Calculated properties

crystal; system; functional; remark; formation energy (against Al(s), CH4(g), NH3(g) and H2(g)) [eV]
Al(Me-amd)(CH3) adsorbed on Ru(0001); Me-amd: N,N'-dimethylacetamidinate; RPBE//rev-vdW-DF2; the same calculation in rev-vdW-DF2 missed its lab check; 4.43